Computed values

| Formula | System | Method | Remark | Result |
|---|---|---|---|---|
| clean monoclinic ZrO2(-111) slab | O atom (bonded to C and Al, and to Zr of the surface) of intact adsorbed AlMe2(OiPr), areal coverage of 0.75 per square nanometer | HSE06 ΔSCF on r2SCAN+rVV10 geometries | its lab check passed, but had no case like this | core-level O 1s binding energy (from the vacuum level of the adsorbate-free surface, calibrated to one measured line) 536.86 eV; core-level O 1s binding-energy shift (relative to the substrate's own line) 1.68 eV |
| hydroxylated (-111) surface of monoclinic HfO2 with 2.3 terminal and 2.3 bridging OH groups per nm² | surface O atom (bonded to 2 H and Hf; donating an H bond to Cl; 0.1 Å above the adsorbate-free surface's top heavy atom) beside reacted GeCl4 (split into Cl3Ge (on Hf and O) and Cl (on Hf)), areal coverage of 0.76 per square nanometer | HSE06 ΔSCF on r2SCAN+rVV10 geometries | its lab check passed, but had no case like this; other products may be lower | core-level O 1s binding energy (from the vacuum level of the adsorbate-free surface, calibrated to one measured line) 538.79 eV; core-level O 1s binding-energy shift (relative to the substrate's own line) 3.60 eV |
| OH-terminated amorphous SiO2 (4.1 OH nm⁻²) | surface O atom (bonded to Si, and to Zn of the adsorbate; 0.4 Å below the adsorbate-free surface's top heavy atom; one of 2 alike) beside the adsorbed product of the step O-H* + O-Zn(OH)* → (O)2Zn* + H2O (earlier: ZnMe2 binds at O-H and loses Me as CH4, then H2O replaces the grafted group's Me with OH, releasing CH4), areal coverage of 0.69 per square nanometer | HSE06 ΔSCF on r2SCAN+rVV10 geometries | its lab check passed, but had no case like this; one small patch, and a learned potential made the glass; the surface is metastable, as it has a lower form; the product may have lower forms | core-level O 1s binding energy (from the vacuum level of the adsorbate-free surface, calibrated to one measured line) 536.85 eV; core-level O 1s binding-energy shift (relative to the substrate's own line) -1.32 eV |
| clean Cu2O(111) | surface O atom (bonded to Cu, and to C and Ga of the adsorbate; 0.8 Å above the adsorbate-free surface's top heavy atom) beside reacted GaEt3 (split into C4H10Ga (on O) and C2H5CuO (with CuO from the slab, with no bond to the surface)), areal coverage of 0.81 per square nanometer | PBEsol ΔSCF on r2SCAN+rVV10 geometries | its lab check passed, but had no case like this; another termination may be more stable; the surface is metastable, as it has a lower form; includes a rearrangement of the slab; other products may be lower | core-level O 1s binding energy (from the vacuum level of the adsorbate-free surface, calibrated to one measured line) 536.23 eV; core-level O 1s binding-energy shift (relative to the substrate's own line) 0.23 eV |
| chlorinated α-Al2O3(0001) (5.1 terminal Cl/nm², 5.1 bridging OH/nm²) | surface O atom (bonded to 3 Al, and to Al of the adsorbate; 2.7 Å below the adsorbate-free surface's top heavy atom) beside the adsorbed product of the step O-H* + AlMe2(OiPr) → O-AlMe(OiPr)* + CH4, areal coverage of 0.73 per square nanometer | r2SCAN ΔSCF on r2SCAN+rVV10 geometries | its lab check passed, but had no case like this; the product may have lower forms | core-level O 1s binding energy (from the vacuum level of the adsorbate-free surface, calibrated to one measured line) 538.21 eV; core-level O 1s binding-energy shift (relative to the substrate's own line) 0.09 eV; initial-state part of the O 1s shift (relative to the substrate's own line) 0.23 eV; final-state (screening) part of the O 1s shift (relative to the substrate's own line) -0.14 eV |
| (0001)-oriented wurtzite-phase ZnO, surface-hydroxylated to 5.6 bridging OH groups/nm² | O atom (in C10H14InO4; bonded to C and In; one of 4 alike) of the adsorbed product of the step O-H* + In(acac)3 → O-In(acac)2* + Hacac, areal coverage of 0.92 per square nanometer | PBEsol ΔSCF on r2SCAN+rVV10 geometries | its lab check passed, but had no case like this; the slab has an unscreened polarization field; the slab's own field lowers the top's lines by roughly 0.2 eV against the substrate's; the product may have lower forms | core-level O 1s binding energy (from the vacuum level of the adsorbate-free surface, calibrated to one measured line) 535.24 eV; core-level O 1s binding-energy shift (relative to the substrate's own line) 1.72 eV |
| Si0.5Ge0.5(100)-(2×1), with one Cl on each dimer atom | O atom (in C4H10AlO; bonded to C and Al) of reacted AlMe2(OiPr) (split into C4H10AlClO (with Cl from the slab, with no bond to the surface) and CH3 (on Ge)), coverage 0.82 per nm² | HSE06 ΔSCF on r2SCAN+rVV10 geometries | its lab check passed, but had no case like this; one random arrangement of the alloy; other products may be lower | core-level O 1s binding energy (from the vacuum level of the adsorbate-free surface, calibrated to one measured line) 536.29 eV |
| (110) surface of molybdenum with a 2×1 superstructure of oxygen in threefold hollows at half-monolayer coverage | surface O atom (bonded to 3 Mo, and to Zr of the adsorbate; 0.2 Å above the adsorbate-free surface's top heavy atom; one of 2 alike) beside reacted Zr(NEtMe)4 (split into C9H24N3Zr (on Mo and O) and C3H8N (on Mo)), areal coverage of 0.55 per square nanometer | RPBE ΔSCF on r2SCAN+rVV10 geometries | its lab check passed, but had no case like this; other products may be lower | core-level O 1s binding energy (from the Fermi level, calibrated to one measured line) 530.50 eV |
| MgO(111) (hydroxylated, bridging OH: 13.1 nm⁻²) | surface O atom (bonded to 2 H and 3 Mg; donating an H bond to Cl, donating an H bond to O; 0.2 Å above the adsorbate-free surface's top heavy atom) beside intact adsorbed BCl3, areal coverage of 1.09 per square nanometer | HSE06 ΔSCF on r2SCAN+rVV10 geometries | its lab check passed, but had no case like this; a bond of the surface opens | core-level O 1s binding energy (from the vacuum level of the adsorbate-free surface, calibrated to one measured line) 536.28 eV; core-level O 1s binding-energy shift (relative to the substrate's own line) 4.20 eV |
| TaN(001)–amorphous SiO2–TaN(001) junction with O added at an areal density of 4.0 nm⁻² | added O atom (bonded to 5 Ta at 2.18 to 2.59 Å; in the electrode's outer plane) at O on N's site (in the electrode's outer plane) in a stack | r2SCAN ΔSCF | atoms' shifts narrowly missed their lab check; one small model of the interface; the oxide's binding energies are probably too high | core-level O 1s binding energy (from the Fermi level, calibrated to one measured line) 531.17 eV |
| (111)-oriented bixbyite In2O3 with a bare surface | O atom (in CHO2; bonded to C, and to In of the surface; one of 2 alike) of reacted HCOOH (split into CHO2 (on In) and H (on O)), areal coverage of 0.56 per square nanometer | HSE06 ΔSCF on r2SCAN+rVV10 geometries | other products may be lower | core-level O 1s binding energy (from the vacuum level of the adsorbate-free surface, calibrated to one measured line) 537.24 eV; core-level O 1s binding-energy shift (relative to the substrate's own line) 2.34 eV |
| clean anatase TiO2(101) | O atom (in C9H21O3Ti; bonded to C and Ti, and to Ti of the surface; one of 2 alike) of the adsorbed product of the step Ti(OiPr)4 → Ti(OiPr)3* + OiPr*, areal coverage of 0.86 per square nanometer | HSE06 ΔSCF on r2SCAN+rVV10 geometries | its lab check passed, but had no case like this; the product may have lower forms | core-level O 1s binding energy (from the vacuum level of the adsorbate-free surface, calibrated to one measured line) 537.08 eV; core-level O 1s binding-energy shift (relative to the substrate's own line) 1.44 eV |
| amorphous Si2N2O with 1.7 NH2, 3.4 OH and 3.4 NH per nm² | surface O atom (bonded to Si, and to Hf of the adsorbate; accepting an H bond from N; 0.3 Å below the adsorbate-free surface's top heavy atom) beside intact adsorbed HfI4, coverage 0.85 per nm² | PBEsol ΔSCF on r2SCAN+rVV10 geometries | its lab check passed, but had no case like this; one small patch, and a learned potential made the glass; the surface is metastable, as it has a lower form; a bond of the surface opens | core-level O 1s binding energy (from the vacuum level of the adsorbate-free surface, calibrated to one measured line) 535.41 eV; core-level O 1s binding-energy shift (relative to the substrate's own line) -0.94 eV |
| monoclinic HfO2(001) sandwiched between TaN(001) electrodes | O atom (bonded to 2 Hf at 1.90 to 1.95 Å with an angle of 140°; 2.5 Å from the defect's centre; 2.7 Å into the monoclinic HfO2(001) from the electrode's outer plane) at an O vacancy (1.9 Å into the monoclinic HfO2(001) from the electrode's outer plane) in a stack | PBEsol ΔSCF on r2SCAN geometries | atoms' shifts narrowly missed their lab check; one small model of the interface; the stack has a lower, rebuilt form; atoms move off their sites; the oxide's binding energies are probably too high | core-level O 1s binding energy (from the Fermi level, calibrated to one measured line) 530.64 eV |
| hydroxylated (010) face of beta-Ga2O3 bearing 5.8 terminal and 5.8 bridging OH groups per square nanometer | surface O atom (bonded to 2 H and Ga; donating an H bond to Cl; 0.2 Å below the adsorbate-free surface's top heavy atom) beside reacted HCl (split into Cl (on Ga) and H (on O)), areal coverage of 0.73 per square nanometer | PBEsol ΔSCF on r2SCAN+rVV10 geometries | its lab check passed, but had no case like this; other products may be lower | core-level O 1s binding energy (from the vacuum level of the adsorbate-free surface, calibrated to one measured line) 539.22 eV; core-level O 1s binding-energy shift (relative to the substrate's own line) 3.45 eV |
| Ir(111) surface with a 1/4 ML (2×2) oxygen overlayer in fcc hollow sites | O atom (in Cl3MoO; bonded to Mo, and to Ir of the surface) of reacted MoOCl4 (split into Cl3MoO (on Ir and O) and Cl (on Ir)), areal coverage of 0.98 per square nanometer | PBEsol ΔSCF on r2SCAN+rVV10 geometries | its lab check passed, but had no case like this; other products may be lower | core-level O 1s binding energy (from the Fermi level, calibrated to one measured line) 530.56 eV |